First-principles data

We ran DFT (r2SCAN) on Cr5SiB2 in I4/mcm, no. 140 and found that its largest local moment is 1.62 Bohr magnetons, its μ_0M_s is 0.00 T and its absolute DOS spin polarization at EF is 0.00 %.